Computed values

According to RPBE//rev-vdW-DF2, AlCl/θ-CuAl2(001), Al-terminated surface (slab area 1.46 × 10⁻¹⁴ cm² per cell) (remark: not checked against measurements; at best metastable in rev-vdW-DF2) has an E_ads per adsorbate at 10.9 nm⁻² (average, negative = bound) of -1.03 eV.
According to rev-vdW-DF2, the (110) surface of molybdenum covered with adsorbed ethylbenzene (1.75 nm² cell, PhEt: ethylbenzene) (remark: not checked against measurements; a forced packing, past saturation) has an E_ads per adsorbate at 2.9 nm⁻² (average, negative = bound) of -1.91 eV.
At the rev-vdW-DF2 level, an adlayer of tmeda on Al/Ni-terminated NiAl(110) (0.94 nm² cell, tmeda: tetramethylethylenediamine) (remark: not checked against measurements) shows an E_ads per adsorbate at 1.1 nm⁻² (average, negative = bound) of -1.45 eV and an E_ads per adsorbate at 2.1 nm⁻² (average, negative = bound) of -1.12 eV.
At the RPBE//rev-vdW-DF2 level, an adlayer of COD on Ir(211) (1.09 nm² cell, cod: 1,5-cyclooctadiene) (remark: not checked against measurements; a forced packing, past saturation) shows an E_ads per adsorbate at 3.7 nm⁻² (average, negative = bound) of 0.48 eV.